Crystal & Symmetry & Case & Theory & Remark & Result & experiment \\
\hline
R-niobium pentoxide & - & - & hybrid DFT (HSE06) & - & lattice parameter along the a axis 12.83 Å; length of lattice vector b 3.814 Å; length of lattice vector c 3.979 Å; mass per unit volume 4.535 g/cm³; average nearest-neighbor distance 1.842 Å; lattice angle β of the conventional cell 90.63 deg & Nb2O5 (phase not stated): density 4.47 g/cm³ (theoretical (fully dense)) \\
Cu4Al2InBS8 & C2 & +0.5% biaxial strain in the (001) plane & DD-r²SCANH & - & calculated lowest direct band-gap energy E_dir 2.723 eV & - \\
Sr₂Ti₂Sb₂OF₂ & I4/mmm, tetragonal & (001) in-plane biaxial strain of -1% & DFT (r2SCAN) & - & V/N 19.6 Å³ per atom & - \\
GaAl₂P₃ & Cc, monoclinic & +2% uniaxial strain parallel to [100] & DFT (r2SCAN) & - & CBM effective mass 0.35 m_e & - \\
Gd₂B₃C₂ & Cmmm, orthorhombic & +0.75% uniaxial strain parallel to [001] & hybrid DFT (HSE06) & - & density of states within about 0.2 eV of the Fermi energy 0.215 states/eV per atom; spin polarization around the Fermi energy 13.29 %; maximum atom-resolved spin moment 7.062 μB & - \\
Al7P6Sb & Cm & at 2 GPa & TASK & - & direction-averaged hole mass m_h (harmonic mean) 0.360 m_e & - \\
AlNbO₄ (aluminum niobate) & P2₁2₁2, orthorhombic & (100) in-plane biaxial strain of +1% & DFT (PBEsol) & - & lattice parameter along the a axis 4.445 Å; length of lattice vector b 4.986 Å; length of lattice vector c 5.543 Å; mass per unit volume 4.971 g/cm³; average nearest-neighbor distance 1.923 Å; shortest Al nearest-neighbour distance 1.881 Å & - \\
Ba₂GaVO₆ & Fm3̄m, cubic & - & vdW-DF-C09 & - & V/N 12.3 Å³ per atom & - \\
UCuGa & P6̄2m, hexagonal & - & DFT (r2SCAN) & - & V/N 18.4 Å³ per atom & - \\
hexagonal mercuric oxide & - & -1% uniaxial strain parallel to [112̄0] & HSE06+D3 & - & CBM effective mass 1.20 m_e & - \\
KMnBr6 & R-3 & - & DFT (PBEsol) & - & magnetic moment per atom 0.39 μB per atom & - \\
InSiO₃ & P3̄1m, trigonal & -1% uniaxial strain parallel to [11̄00] & PET-OMAD-S (machine-learned potential) & - & V/N 13.5 Å³ per atom & - \\
TaFeB & Cmcm, orthorhombic & at 8 gigapascals & DFT (r2SCAN) & - & density of states within about 0.2 eV of the Fermi energy 0.294 states/eV per atom; spin polarization around the Fermi energy -7.72 %; maximum atom-resolved spin moment 2.436 μB & - \\
Ag3Rh3Ir6Al4 & Cm & - & DFT (PBEsol) & - & lowest zone-center optical phonon frequency (negative if imaginary) 68.68 cm^-1 & - \\
CaLa₂Zn₆ & P6/mmm, hexagonal & +1.5% uniaxial strain parallel to [0001] & DFT (r2SCAN) & - & V/N 22.6 Å³ per atom & - \\
IrRu₇ & Fm3̄m, cubic & - & PBEsol+DMFT & - & largest persistent d-electron local moment in the paramagnet 0.151 μB; maximum instantaneous local moment of a d shell 1.604 μB; quasi-particle mass in units of the bare band mass 1.200 & - \\
InAl₂As₂Sb & Cm, monoclinic & - & AM05 & - & direction-averaged hole mass m_h (harmonic mean) 0.140 m_e & - \\
BaSrAu2S2Cl2 & P4mm & - & RS-DDH & - & calculated band gap E_g 1.45 eV & - \\
Rb₂CdGeSe₄ & I4̄, tetragonal & shear strain of +1.5% between the [100] and [001] directions & hybrid DFT (HSE06) & - & calculated band gap E_g 2.50 eV & - \\
Sn₃HgS₄ & P4̄3m, cubic & - & PET-OMAD-S (machine-learned potential) & doubtful: the cell is unstable against strain in DFT & elastic tensor component C11 41.15 GPa; elastic tensor component C12 47.21 GPa; elastic tensor component C44 -57.88 GPa & - \\
Mg5Zr4 & I4/mmm & +2% biaxial strain in the (110) plane & MACE-MPA-0 (machine-learned potential) & - & V/N 23.1 Å³ per atom & - \\
OsO₄ (osmium tetroxide) & I4̄2m, tetragonal & - & MVS & doubtful & direction-averaged hole mass m_h (harmonic mean) 5.662 m_e & - \\
YHf₄Fe₅ & P4/mmm, tetragonal & - & DFT (PBEsol) & - & V/N 15.3 Å³ per atom & - \\
Ba₂PtCu & R3m, rhombohedral & (0001) in-plane biaxial strain of -2.25% & r²SCAN+SOC & - & density of states within about 0.2 eV of the Fermi energy 0.913 states/eV per atom; ⟨v_F⟩ 2.967 10⁵ m/s; strain energy 9.387 meV atom⁻¹; average in-plane stress (tensile positive) -1.796 GPa & - \\